Within r2SCAN+U shifted to the HSE06 gap, V<sub>3</sub>O(PO<sub>4</sub>)<sub>3</sub> in P2<sub>1</sub>/m, monoclinic is found to have an index of refraction n for 589 nm light of 1.85. Li<sub>2</sub>IrO<sub>3</sub> in C2/c, monoclinic was studied in r2SCAN shifted to the HSE06 gap, where its principal refractive index at 589 nm (37° from a) equals 2.35, its real part of the refractive index for E ∥ b at 589 nm equals 3.32 and its RI at 589 nm (22° from the c axis) equals 4.05. Within r2SCAN+rVV10 shifted to the HSE06 gap, KNaBiCl<sub>6</sub> in P312, trigonal is found to have a refractive index at 589 nm (E ⊥ c) of 2.06 and an index of refraction along c at a wavelength of 589 nm of 1.70. TlBa<sub>3</sub>IrO<sub>6</sub> in R-3c, rhombohedral was studied in r2SCAN shifted to the HSE06 gap, where its index of refraction n for 589 nm light equals 2.11. Within r2SCAN+U shifted to the HSE06 gap, MgTi<sub>3</sub>O<sub>6</sub> in R-3, rhombohedral is found to have an index of refraction n for 589 nm light of 2.30. MnP<sub>2</sub>S<sub>8</sub> in P-1, triclinic was studied in r2SCAN+rVV10 shifted to the HSE06 gap, where its RI at 589 nm (45° from the c axis) equals 2.66, its refractive index at 589 nm for light polarized at 39° to b equals 2.68 and its principal refractive index at 589 nm (39° from a) equals 3.79. Sr<sub>2</sub>N<sub>2</sub>Br in C2/c, monoclinic was studied in r2SCAN shifted to the HSE06 gap, where its index of refraction n for 589 nm light equals 2.02. Within r2SCAN+rVV10 shifted to the HSE06 gap, Rb<sub>2</sub>SeS<sub>3</sub> in C2/c, monoclinic is found to have an index of refraction n for 589 nm light of 2.34. Cs2Pb2TeS2 in C2/m was studied in r2SCAN shifted to the HSE06 gap+SOC, where its index of refraction n for 589 nm light equals 2.39. LaPtO<sub>3</sub> in Pbcm, orthorhombic was studied in r2SCAN shifted to the HSE06 gap, where its index of refraction n for 589 nm light equals 1.51. Ag7AlF12 in P-1 was studied in r2SCAN shifted to the HSE06 gap, where its index of refraction n for 589 nm light equals 1.33. Within r2SCAN+rVV10 shifted to the HSE06 gap, Rb<sub>2</sub>AgBrCl<sub>6</sub> in I4/mmm, tetragonal is found to have an index of refraction n for 589 nm light of 2.05.